Within rev-vdW-DF2, CH$_{3}$OH(ads) → CH$_{2}$OH(ads) + H(ads) on Mo(110) at an O precoverage of 10.7 nm⁻² (1.12 nm² cell) (remark: this method missed its lab check on clean surfaces' barriers; the layer has a lower arrangement that the search missed) is found to have an activation energy from the adsorbed reactant of 1.16 eV and a TS energy shift, covered minus clean surface, gas-referenced of 0.28 eV.
the reaction SiHC(CH3)(NCH3)2* → SiC(CH3)(NCH3)2* + H* on Ni(111) was studied in r2SCAN+rVV10//rev-vdW-DF2 (remark: the same calculation in rev-vdW-DF2 missed its lab check; the saddle is mainly another motion than the bond's breaking; further bonds break past the saddle; the top lies below the separated reactants or products), where its activation energy from the adsorbed reactant equals 0.07 eV.